Task: estimate the r2SCAN result for an In atom (bonded to 5 O; 3.81 Å from the defect) at an O vacancy holding one H (charge +1; as H on metal; the missing O was bonded to 1 In and 3 Zn; nearest metals Zn at 1.8 Å, Zn at 1.8 Å, Zn at 2.0 Å, In at 2.4 Å and Ga at 3.6 Å) in amorphous phase of In-Ga-Zn-O with 1:1:4 cation stoichiometry (remark: not checked against measurements; a learned potential made the glass; without the cell's charged background, about 0.2 eV higher per unit of positive charge; with the core hole its sign may differ).
Answer: initial-state In 1s core-level binding energy shift relative to the In average in the defect-free film 0.24 eV and In 1s BE shift (initial state only, same atom, defective minus pristine) 0.11 eV

Task: estimate the ωB97X-D3(BJ) result for Al(CH3)2Cl + Si2Cl6 → Al(SiCl3)(CH3)Cl + SiCl3CH3 (silylation, gas phase).
Answer: d(Al-C) for the reacting bond of reactant 1 1.94 angstrom, Mayer bond order in reactant 1 of the Al–C bond involved in the reaction 1.10, q_Hirshfeld(Al) in the first reactant 0.58 e, length of the Si-Si bond of the second reactant that undergoes reaction 2.31 angstrom, Mayer bond order of the reacting Si–Si bond in the second reactant 0.90 and second reactant's Hirshfeld charge on the reaction-site silicon atom 0.24 e

Q: What does rev-vdW-DF2 give for the band of the scissor of NH2 bonded to Hf (mixed with the scissor of NH2 bonded to Hf and Si; 2 modes per cell) at the reacting site after the step N-HfCl(NH2)2* + NH3 → N-Hf(NH2)3* + HCl (earlier: HfCl4 binds at N-H and loses Cl as HCl, then NH3 replaces the grafted group's Cl with NH2, releasing HCl (twice)) on (0001) surface of β-Si3N4 bearing 6.0 NH2 and 6.0 NH per square nanometer (1.5 nm² cell) (remark: such values missed their lab check in r2SCAN+rVV10; the product may have lower forms)?
A: The intensity-weighted band centre (harmonic) is 1494 cm^-1.

Task: estimate the DD-r²SCAN result for C incorporated on the O sublattice paired with interstitial H in alpha-Al2O3 in R-3c, no. 167 (net spin 1 μB at charge -2 and 0 μB at charge -3) (remark: one charge is never the lowest (negative U); the pair isn't bound at some charges; the carrier changes its orbital on the way; from an extrapolated curve; such barriers missed their lab check, and real ones can be far lower).
Answer: classical hole capture barrier at charge -3 from the configuration coordinate diagram 1.53 eV

Q: What does r2SCAN give for P on C's site next to Si on C's site in 4H-SiC in P63mc (4H polytype, charge +1, Cs symmetry, local vibrational mode: the 3rd highest of 3, mainly a stretch of Si-Si, in a phonon gap) (remark: its lab check passed, but had no case like this)?
A: The harm. freq. is 658 cm^-1, the wavenumber ν̃ in the harmonic approximation (Si-30 replacing Si-28 on the defect's Si site) is 650 cm^-1 and the harmonic vibrational wavenumber of the ³⁰Si-substituted defect (³⁰Si for ²⁸Si at one Si atom 2.15 Å from the defect's Si) is 652 cm^-1.

Task: estimate the RPBE//r²SCAN+rVV10 result for the reaction O-H* + InMe3 → O-InMe2* + CH4 (first ligand exchange) on hydroxylated monoclinic HfO2(-111) with 2.3 terminal and 2.3 bridging OH/nm² (1.31 nm² cell) (remark: r2SCAN+rVV10 missed its lab check on barriers).
Answer: energy barrier measured from the adsorbed state 0.77 eV, TS energy vs. separated reactants 1.10 eV, reverse barrier from the adsorbed products 1.76 eV and overall activation energy, largest rise from any state to a later one, with desorption included 1.10 eV

Task: estimate the r2SCAN result for N on O's site in MgO in Fm-3m (charge +4, Cs symmetry, local vibrational mode: the highest of 4) (remark: its lab check passed, but had no case like this).
Answer: isotopic shift in harmonic frequency on replacing the defect's ¹⁴N with ¹⁵N -18.7 cm^-1

Task: estimate the r2SCAN result for a Ga atom (bonded to 4 O; 2.59 Å from the defect) at interstitial H (charge +1; as a hydroxyl; nearest metals Ga at 2.3 Å, Ga at 2.4 Å, Ga at 2.5 Å, Ga at 2.6 Å and Ga at 3.4 Å) in amorphous Ga-Zn mixed oxide with a molar Ga-to-Zn ratio of 5:1 (remark: such values missed their lab check; a learned potential made the glass; includes a lasting rearrangement of the glass).
Answer: gallium-71 quadrupolar coupling C_Q 23.1 MHz and asymmetry parameter of the nuclear quadrupole interaction 0.65